tetragonal Y2Pt3CuGe4 (yttrium platinum copper germanide) (P-4m2, no. 115), neutral Y-on-Pt antisite (Y_Pt) (5-fold site), 30-atom cell / r²SCAN+SOC / electronic density of states near the Fermi level (within about 0.4 eV) 0.368 states/eV per atom
SrYPt2P2 (P-3m1), S substituting for P, 1 in 8 / BEEF-vdW / electronic density of states near the Fermi level (within about 0.4 eV) 0.278 states/eV per atom